Simulation summary

| compound | space group | method | ΔH_f [eV per atom] |
|---|---|---|---|
| VSnF5 | Ima2 | r2SCAN+U | -2.8 |
| La2SiCl2 | P-3m1 | r²SCAN | -1.9 |